Calculated properties

* ZrTiSi₄ (space group Pmma, #51), (100)-oriented surface, thickness t = 7.2 Å: r2SCAN+D3(BJ) workfunction 4.36 eV
* Mo₃S₅Te (space group Cm, #8), two-dimensional crystal, 1 monolayer: rVV10 (remark: doubtful) electron affinity 3.93 eV
* NbMo₃N₄ (space group P3m1, #156): PBEsol elastic stiffness coefficient c33 789.4 GPa, elastic stiffness coefficient c44 243.8 GPa, Poisson's ratio (Hill) 0.242
* Cs₂Li₃Br₅ (space group C2/m, #12), (010)-oriented surface, thickness t = 4.3 Å: HISS+SOC IP 7.62 eV
* CdGa₅Al₅O₁₆ (space group Cm, #8), Ge-on-Ga substitution (GeGa) (site 3 of 4), 1 out of 5: MACE-MPA-0 (machine-learned potential) ΔE_sub 1.69 eV
* Ca₃Mg₂Ag (space group P4/mmm, #123), (110)-oriented surface, thickness t = 5.2 Å: LDA (remark: doubtful: it includes the strain energy of another functional's geometry) γ_surf 0.80 J/m²
* PdSe2 (space group P21/c), Co substituting for Pd, 1 in 12: r2SCAN+rVV10 (remark: doubtful: it includes the strain energy of another functional's geometry) ΔE_sub 0.90 eV
* RuRh₇ (space group Fm3̄m, #225): HSE12 DOS near EF (about ±0.4 eV) 0.798 states/eV per atom